First-principles data

Crystal & Space group & Case & Theory & Strain along the (0001) plane normal [%] \\
\hline
GdLaO$_3$ & P3m1 & -1% biaxial strain in the (0001) plane & PBE & 1.142 \\
SnSeTe & P3m1 & +1% biaxial strain in the (0001) plane & PBE+D3(BJ) & -1.289 \\
LiSbTe$_2$ & R$\bar{3}$m & -1% biaxial strain in the (0001) plane & PBE & 0.807 \\
ordered Ge$_{1.5}$Si$_{1.5}$N$_4$ & P$\bar{6}$ & +2% biaxial strain in the (0001) plane & PBEsol & -0.771 \\
CoAsO3 & R3c & +1% biaxial strain in the (0001) plane & PBEsol & -0.930 \\
ordered In$_{0.5}$Ga$_{0.5}$As & P3m1 & -1.5% biaxial strain in the (0001) plane & PBE & 0.669 \\
ordered InP$_{0.6}$As$_{0.4}$ & R3m & +1.2% biaxial strain in the (0001) plane & PBEsol & -0.722 \\
FeI2 & P-3m1 & +3% biaxial strain in the (0001) plane & rev-vdW-DF2 & -1.945 \\
Li2ZrF6 & P-31m & -0.5% biaxial strain in the (0001) plane & PBEsol & 0.375 \\
laitakarite (Bi$_4$Se$_3$) & R$\bar{3}$m & -0.8% biaxial strain in the (0001) plane & PBE+D3(BJ) & 0.993 \\
GaAl4As5 & R3m & +2.4% biaxial strain in the (0001) plane & PBE & -1.086 \\
H$_2$CoO$_2$ & P$\bar{3}$m1 & -0.8% biaxial strain in the (0001) plane & r²SCAN+rVV10 & 0.702 \\